compound & space group & theory & average interband ε₂ between 800 and 2500 nm \\
\hline
trigonal Ir2 Pt1 Rh2 & P-3m1, #164 & r2SCAN meta-GGA & 85 \\